Computed values

Ge dangling-bond defect of the Ge_2O≡Ge type near the interface of HfO2 on Ge(001) (0.4 Å into the Ge from interface 2, the lower (001) face of Ge against HfO2, total charge +1, reaction: Ge-H → bare Ge + H in a nearby bond) was studied in r2SCAN (remark: one path at one site in one model; a route with other bond changes is lower; more than one step, with one saddle converged; a carrier stays in the bands, so the reacting atoms have another charge; only H's modes are counted; not checked against measurements), where its zero-point correction to the forward barrier (with hydrogen) equals -0.064 eV, its zero-point correction to the forward barrier (with deuterium) equals -0.046 eV, its zero-point correction to the reverse barrier (with hydrogen) equals -0.046 eV, its zero-point correction to the reverse barrier (with deuterium) equals -0.032 eV, its zero-point correction to the reaction energy (with hydrogen) equals -0.019 eV and its zero-point correction to the reaction energy (with deuterium) equals -0.013 eV.
an O vacancy near the interface of Al2O3 on Ge(001) (1.4 Å into the amorphous Al2O3 from interface 1, the upper (001) face of Ge against Al2O3, total charge +1, reaction: H in the O vacancy → the vacancy + H on a nearby anion) was studied in r2SCAN (remark: one path at one site in one model; may include a change elsewhere in the stack; only H's modes are counted; not checked against measurements), where its zero-point correction to the forward barrier (with hydrogen) equals -0.080 eV, its zero-point correction to the forward barrier (with deuterium) equals -0.056 eV, its zero-point correction to the reverse barrier (with hydrogen) equals -0.186 eV, its zero-point correction to the reverse barrier (with deuterium) equals -0.131 eV, its zero-point correction to the reaction energy (with hydrogen) equals 0.106 eV and its zero-point correction to the reaction energy (with deuterium) equals 0.075 eV.
a Si dangling bond (backed by three C) near the interface of SiO2 on the polar faces of 4H-SiC (0.8 Å into the 4H-SiC from interface 1, the Si face, (0001), of 4H-SiC against SiO2, total charge 0, reaction: Si• + H2S → Si-SH + H) was studied in r2SCAN (remark: one path at one site in one model; the end is hardly a minimum; more than one step, with one saddle converged; only H's modes are counted; not checked against measurements), where its zero-point correction to the forward barrier (with hydrogen) equals -0.208 eV, its zero-point correction to the forward barrier (with deuterium) equals -0.147 eV, its zero-point correction to the reverse barrier (with hydrogen) equals -0.008 eV, its zero-point correction to the reverse barrier (with deuterium) equals -0.005 eV, its zero-point correction to the reaction energy (with hydrogen) equals -0.201 eV and its zero-point correction to the reaction energy (with deuterium) equals -0.142 eV.
V_O near the interface of HfO2/SiO2 on Si0.75Ge0.25(001) pseudomorphically strained to Si (0.7 Å into the amorphous SiO2 from interface 1, the upper (001) face of Si0.75Ge0.25 against SiO2, total charge 0, reaction: Si-Si + HF → Si-F + H-Si) was studied in r2SCAN (remark: one path at one site in one model; the products have a lower arrangement; only H's modes are counted; not checked against measurements), where its zero-point correction to the forward barrier (with hydrogen) equals -0.174 eV, its zero-point correction to the forward barrier (with deuterium) equals -0.123 eV, its zero-point correction to the reverse barrier (with hydrogen) equals -0.100 eV, its zero-point correction to the reverse barrier (with deuterium) equals -0.071 eV, its zero-point correction to the reaction energy (with hydrogen) equals -0.073 eV and its zero-point correction to the reaction energy (with deuterium) equals -0.052 eV.
a vacant O site near the amorphous Al2O3/monolayer WSe2 interface (1.7 Å into the amorphous Al2O3 from interface 1, total charge +2, reaction: H in the O vacancy + H on a nearby anion → the vacancy + H2) was studied in r²SCAN+rVV10 (remark: one path at one site in one model; may include a change elsewhere in the stack; a higher saddle may be missing; an end point may not be fully relaxed; more than one step, with one saddle converged; the reactants have a lower arrangement; only H's modes are counted, with one too many at the saddle; not checked against measurements), where its zero-point correction to the forward barrier (with hydrogen) equals -0.003 eV, its zero-point correction to the forward barrier (with deuterium) equals -0.002 eV, its zero-point correction to the reverse barrier (with hydrogen) equals 0.033 eV, its zero-point correction to the reverse barrier (with deuterium) equals 0.024 eV, its zero-point correction to the reaction energy (with hydrogen) equals -0.036 eV and its zero-point correction to the reaction energy (with deuterium) equals -0.025 eV.
Within r2SCAN, a Si dangling bond (Si₂Ge back-bonds) near the interface of SiO2 with Si0.5Ge0.5(001) strained to the Si lattice (0.8 Å into the Si0.5Ge0.5 from interface 2, total charge 0, reaction: Si-H + H′2 → Si-H′ + HH′) (remark: one path at one site in one model; only H's modes are counted; the same calculation in HSE06 missed its lab check) is found to have a zero-point correction to the forward barrier (with hydrogen) of -0.031 eV, a zero-point correction to the forward barrier (with deuterium) of -0.022 eV, a zero-point correction to the reverse barrier (with hydrogen) of -0.064 eV, a zero-point correction to the reverse barrier (with deuterium) of -0.046 eV, a zero-point correction to the reaction energy (with hydrogen) of 0.034 eV and a zero-point correction to the reaction energy (with deuterium) of 0.024 eV.
Within r2SCAN, a Si dangling bond (backed by three Si) near the interface of HfSiO4 on Si(001) (0.6 Å into the Si from interface 1, the upper (001) face of Si against HfSiO4, total charge 0, reaction: Si• + H2S → Si-SH + H) (remark: one path at one site in one model; a route with other bond changes is lower; the released atom ends up bonded, not free; an end point may not be fully relaxed; more than one step, with one saddle converged; the path dips below its start; only H's modes are counted; not checked against measurements) is found to have a zero-point correction to the forward barrier (with hydrogen) of -0.192 eV, a zero-point correction to the forward barrier (with deuterium) of -0.136 eV, a zero-point correction to the reverse barrier (with hydrogen) of -0.100 eV, a zero-point correction to the reverse barrier (with deuterium) of -0.071 eV, a zero-point correction to the reaction energy (with hydrogen) of -0.092 eV and a zero-point correction to the reaction energy (with deuterium) of -0.065 eV.
Within r2SCAN, Ge dangling-bond defect of the Ge_2O≡Ge type near the interface of GeO2 on Ge(001) (0.9 Å into the Ge from interface 1, total charge 0, reaction: Ge-F + H2O → Ge-OH + HF) (remark: one path at one site in one model; only H's modes are counted, with one too many at the saddle; not checked against measurements) is found to have a zero-point correction to the forward barrier (with hydrogen) of -0.081 eV, a zero-point correction to the forward barrier (with deuterium) of -0.057 eV, a zero-point correction to the reverse barrier (with hydrogen) of -0.055 eV, a zero-point correction to the reverse barrier (with deuterium) of -0.039 eV, a zero-point correction to the reaction energy (with hydrogen) of -0.025 eV and a zero-point correction to the reaction energy (with deuterium) of -0.018 eV.
Within r2SCAN, an O-vacancy defect near the Hf0.5Zr0.5O2(100) (orthorhombic)/Al2O3 (amorphous) interface (5.1 Å into the amorphous Al2O3 from interface 1, total charge 0, reaction: the O vacancy + H2 → 2 H on its cations) (remark: one path at one site in one model; may include a change elsewhere in the stack; only H's modes are counted, with one too many at the saddle; not checked against measurements) is found to have a zero-point correction to the forward barrier (with hydrogen) of -0.073 eV, a zero-point correction to the forward barrier (with deuterium) of -0.051 eV, a zero-point correction to the reverse barrier (with hydrogen) of -0.052 eV, a zero-point correction to the reverse barrier (with deuterium) of -0.037 eV, a zero-point correction to the reaction energy (with hydrogen) of -0.021 eV and a zero-point correction to the reaction energy (with deuterium) of -0.015 eV.
an undercoordinated In with one dangling bond, two bonds to As and one to O near the interface of Al2O3-capped, In-terminated InAs(001) (0.7 Å into the InAs from interface 2, the lower cation-terminated (001) face of InAs against Al2O3, total charge 0, reaction: In-H → bare In + H in a nearby bond) was studied in r2SCAN (remark: one path at one site in one model; the bonds that change differ from those named; may include a change elsewhere in the stack; only H's modes are counted, with one too many at the saddle; not checked against measurements), where its zero-point correction to the forward barrier (with hydrogen) equals -0.023 eV, its zero-point correction to the forward barrier (with deuterium) equals -0.016 eV, its zero-point correction to the reverse barrier (with hydrogen) equals -0.033 eV, its zero-point correction to the reverse barrier (with deuterium) equals -0.023 eV, its zero-point correction to the reaction energy (with hydrogen) equals 0.010 eV and its zero-point correction to the reaction energy (with deuterium) equals 0.007 eV.